{"compound": "α-quartz SiO2(0001) with 9.7 geminal silanols per nm²", "system": "etch step (*O)SiF3 + H2S(g) → *OH + SiF3(SH)(g) (H2S breaking the last Si-O back bond; once the site has reacted with 1 HF), 1.44 nm² cell", "method": "HSE06-D3(BJ)//r2SCAN+rVV10 with a CCSD(T) cluster correction", "remark": "r2SCAN+rVV10 missed its lab check on barriers", "Ea (from the adsorbed state) [eV]": 2.25, "transition-state energy relative to the separated reactants [eV]": 1.81, "backward barrier from the surface-bound products [eV]": 1.45}
{"compound": "Si(100)-(2×1):Cl with one Cl on each dimer atom", "system": "etch step (*Si)GeCl3 + *Si-Cl → *Si-*Si + GeCl4(g), where the two that stay were already bonded before the step (GeCl4 leaving, with a neighbour's Cl; once the site has reacted with 2 Cl2; Ge in place of the reacting Si atom), 1.18 nm² cell", "method": "r2SCAN+rVV10", "remark": "this method missed its lab check on barriers; includes the strain of a crowded layer", "ETS − E_intermediate [eV]": 0.39, "reverse barrier from an intermediate [eV]": 0.44, "overall barrier including desorption (largest rise from any state to a later one) [eV]": 0.39}
{"compound": "(2×1) phase of Cl-covered Si(001)", "system": "reaction Ge (second layer) + Si (top layer) → Ge (top layer) + Si (second layer) (direct exchange between the top two layers; the two bonded atoms swap places directly, with no adatom or vacancy to help), 2.36 nm² cell", "method": "r2SCAN+rVV10", "remark": "not checked against measurements", "activation energy [eV]": 3.58, "backward reaction barrier [eV]": 3.23}